{"formula": "gas-phase reaction Hf(CH3O)(MeCp)2(CH3) + cyclo[CH2SiH2CH2SiH2] → Hf(CH2SiH2CH2SiH2(cyclo[CHCHCHCHC(CH3)]))(CH3O)(MeCp)(CH3)", "case": "second reactant: a molecular model of a carbosilane ring of two Si; surface modeled: a low-k organosilicate", "xc": "ωB97X-D3(BJ)", "Hirshfeld charge of the hafnium atom in the product [e]": 0.65, "partial charge on the reaction-site silicon of the product (Hirshfeld) [e]": 0.33}